First-principles data

[r²SCAN] CaCu4Ga in Cmmm, orthorhombic: mean Ca Bader volume = 13.2 Å³, mean Cu Bader volume = 15.3 Å³, mean Ga Bader volume = 17.3 Å³
[r²SCAN] Ca3BiRu4O14 in R-3m: mean Ca Bader volume = 11.5 Å³, mean Bi Bader volume = 15.3 Å³, mean Ru Bader volume = 10.2 Å³, mean O Bader volume = 12.4 Å³
[r²SCAN+rVV10] (C6H12N10)Cl2 in P-1, triclinic: mean C Bader volume = 7.3 Å³, mean H Bader volume = 3.5 Å³, mean N Bader volume = 14.2 Å³, mean Cl Bader volume = 34.9 Å³
[r²SCAN] Sc2CoPdC in P4/mmm, tetragonal: mean Sc Bader volume = 10.5 Å³, mean Co Bader volume = 14.8 Å³, mean Pd Bader volume = 26.2 Å³, mean C Bader volume = 12.5 Å³